* Sb2Se2Te (R3m, No. 160), P incorporated on the Se sublattice (6-fold site), substituted fraction x = 1/14: HSE06+D3(BJ) (remark: doubtful: it includes the strain energy of another functional's geometry) substitution energy 1.28 eV
* Cr3Si-type Nb3Si, Sb incorporated on the Si sublattice, substituted fraction x = 1/8: optB88-vdW (remark: doubtful: it includes the strain energy of another functional's geometry) substitution energy 0.61 eV
* As8B2Ga3In3 (Pm, No. 6), Si incorporated on the In sublattice (site 1 of 3), substituted fraction x = 1/6: PET-OMat-S (machine-learned potential) substitution energy 0.64 eV
* CoCrHf (Amm2, No. 38), Fe incorporated on the Co sublattice (next to 2 Co, 4 Cr and 6 Hf), substituted fraction x = 1/12: vdW-DF-C09 (remark: doubtful: it includes the strain energy of another functional's geometry) substitution energy 0.10 eV
* Ge3Ir4La2Ti (C222, No. 21), Co incorporated on the Ir sublattice (site 1 of 3), substituted fraction x = 1/12: PBEsol substitution energy 0.60 eV
* Ag2BeGeSe4 (I-4, No. 82), Br incorporated on the Se sublattice, substituted fraction x = 1/16: PET-OMat-S (machine-learned potential) substitution energy 0.16 eV
* La3Ru (Pnma, No. 62), Fe incorporated on the Ru sublattice, substituted fraction x = 1/8: PBEsol substitution energy 0.90 eV
* fluorite-type PtSn2 (Fm-3m), Sb substituting for Pt, 1 in 8: r²SCAN (remark: doubtful) substitution energy 3.20 eV
* famatinite-type AsCu3Se4, Cd incorporated on the As sublattice, substituted fraction x = 1/4: SG4 substitution energy -0.46 eV
* CoRuScZr (F-43m, No. 216), Ni incorporated on the Co sublattice, substituted fraction x = 1/8: BEEF-vdW (remark: doubtful: it includes the strain energy of another functional's geometry) substitution energy -0.35 eV
* Al9NbTi2 (C2/m, No. 12), Sn incorporated on the Al sublattice (site 2 of 5), substituted fraction x = 1/27: LDA (remark: doubtful: it includes the strain energy of another functional's geometry) substitution energy 0.29 eV
* Cd8S5SeTe2 (Pmm2, No. 25), Cu incorporated on the Cd sublattice (site 1 of 6), substituted fraction x = 1/16: r²SCAN substitution energy 1.41 eV
* AlPd4ZnZr2 (P-3m1, No. 164), In incorporated on the Pd sublattice (next to 4 Pd, 3 Zn and 4 Zr), substituted fraction x = 1/16: PBEsol substitution energy 1.01 eV
* L10 MnPd, Mg incorporated on the Mn sublattice, substituted fraction x = 1/16: r²SCAN+rVV10 (remark: doubtful: it includes the strain energy of another functional's geometry) substitution energy -0.26 eV
* MoS8Ta2W (P3m1, No. 156), Y incorporated on the Ta sublattice (site 1 of 2), substituted fraction x = 1/6: HSE06 (remark: doubtful: it includes the strain energy of another functional's geometry) substitution energy 0.73 eV
* Cu2CdSiSe4 (I-42m), N substituting for Se, 1 in 16: PBEsol substitution energy 1.24 eV
* O12Y4Zr3 (P-1, No. 2), vanadium incorporated on the Zr sublattice (site 2 of 2), substituted fraction x = 1/6: HSE06 substitution energy 3.59 eV
* CaTlI3, Cd substituting for Tl in a sheet, 1 in 6: PBEsol substitution energy 1.32 eV
* Ti2WCuAl8 (Amm2), Ga substituting for Al (next to 8 Al, 1 Cu, 2 Ti and 1 W), 1 in 24: r²SCAN+rVV10 (remark: doubtful: it includes the strain energy of another functional's geometry) substitution energy 0.08 eV
* PRbZn (P-6m2, No. 187), Se incorporated on the P sublattice, substituted fraction x = 1/12: PBEsol (remark: doubtful) substitution energy -0.38 eV
* La2PdO2 (I4/mmm), Gd substituting for La, 1 in 10: HSE06 substitution energy 0.05 eV
* TiS2 (titanium disulfide) (P-3m1, No. 164), Cu incorporated on the Ti sublattice, substituted fraction x = 1/9: HSE06+D3(BJ) (remark: doubtful: it includes the strain energy of another functional's geometry) substitution energy 6.22 eV
* B20 CoSi (P213), Nb substituting for Co, 1 in 16: SevenNet-l3i5 (machine-learned potential) substitution energy 1.53 eV
* InAl7As8 (Pmm2), Zn substituting for In, 1 in 4: PET-OMat-S (machine-learned potential) substitution energy 0.09 eV
* AlGaSc (P-6m2, No. 187), Hf incorporated on the Sc sublattice, substituted fraction x = 1/12: r²SCAN+SOC (remark: doubtful) substitution energy 0.54 eV
* Hf2NbS3Te3 (P3m1, No. 156), Sb incorporated on the Te sublattice (site 2 of 3), substituted fraction x = 1/12: HSE06+D3(BJ) (remark: doubtful: it includes the strain energy of another functional's geometry) substitution energy 1.28 eV
* As6Ga7InP2 (Cm, No. 8), Bi incorporated on the As sublattice (site 3 of 6), substituted fraction x = 1/12: r²SCAN+D3(BJ)-ATM+SOC (remark: doubtful: it includes the strain energy of another functional's geometry) substitution energy 1.37 eV
* Zn3N2 (zinc nitride) (Ia-3, No. 206), Cu incorporated on the Zn sublattice, substituted fraction x = 1/24: BEEF-vdW (remark: doubtful: it includes the strain energy of another functional's geometry) substitution energy 1.46 eV
* indium antimonide-IV (Cmcm, No. 63), Sn incorporated on the Sb sublattice (6-fold site), substituted fraction x = 1/12: HSE06 (remark: doubtful) substitution energy 0.38 eV
* PtSi2 (Pnnm, No. 58), Al incorporated on the Si sublattice, substituted fraction x = 1/16: r²SCAN-L substitution energy -0.12 eV
* Ta2NbWS8 (Pmm2), Br substituting for S (site 4 of 4), 1 in 32: r²SCAN+D3(BJ) substitution energy -0.11 eV
* Ti5Ru4Ga (P4/mmm), Sn substituting for Ga, 1 in 4: r²SCAN+SOC (remark: doubtful: it includes the strain energy of another functional's geometry) substitution energy 1.25 eV